| crystal | space group | case | functional | atomic volume [Å3/atom] |
|---|---|---|---|---|
| TiSiO$_{4}$ | Cmmm, orthorhombic | (001)-plane biaxial strain: -1.5% | LDA | 8.7 |
| Cu2MgSiO4 | P-3m1 | at 9 GPa | rigid-ion Morse (force field) | 10.4 |